DFT results

We ran r2SCAN on NbFeGe in P4/nmm, No. 129 and found that its absorption of a small sphere in water (400 to 700 nm) is 13 μm²/μm³ and its absorption of a small sphere in water (700 to 1350 nm) is 4.0 μm²/μm³. We ran r2SCAN shifted to the HSE06 gap on Er3Cu3Sb4 in I-43d, No. 220 (remark: 4f levels left out) and found that its refractive index at long wavelengths is 4.59, its electronic permittivity is 21.1, its refractive index at 589 nm is 5.18, its onset of direct absorption at 1 per μm is 0.87 eV, its calculated onset above band gap is 0.21 eV and its onset of direct absorption at 10 per μm is 1.44 eV.